Computed values

trigonal YSc2N3 (P-3m1, trigonal) was studied in PET-OMat-S (machine-learned potential), where its shear modulus (Hill average) equals 133.9 GPa, its Young's modulus (Hill average) equals 320.9 GPa, its elastic constant C11 equals 356.1 GPa, its elastic constant C12 equals 92.93 GPa, its elastic constant C13 equals 80.85 GPa and its elastic constant C33 equals 373.2 GPa.
a rhombohedral InGaO3(0001) slab (R-3, rhombohedral) (9.4 Å thin film) was studied in DFT (PBEsol), where its ionization energy equals 6.42 eV.